Computed values

ωB97M-V/SMD//B3LYP-D4 run on TS3 for Ga–P cleavage by H3PO4 in the GaP cluster model Ga(OH)2(H2O)-PH2 in aqueous solution, 4 further explicit waters, etchant at 1 mol/L, a path on which the metal first binds the new group; at this point: Ga-P breaks finished: Wiberg bond index of the Ga–P bond to the leaving group = 0.23, partial charge on the central Ga from IAO population analysis = 1.30 e, IAO atomic charge on the departing P atom = 0.13 e
ωB97M-V/SMD//B3LYP-D4 run on initial TS of Ga–P bond oxidation in Ga(OH)2(H2O)–PH2 (GaP cluster model) by H2O2 in aqueous solution, 2 further explicit waters, etchant at 1 mol/L, multistep oxidation; at this point: Ga-O forms and 2 H transfers finished: Wiberg bond index of the Ga–P bond to the leaving group = 0.94, partial charge on the central Ga from IAO population analysis = 1.05 e, IAO atomic charge on the departing P atom = -0.22 e, Ga-O WBO (bond being formed) = 0.39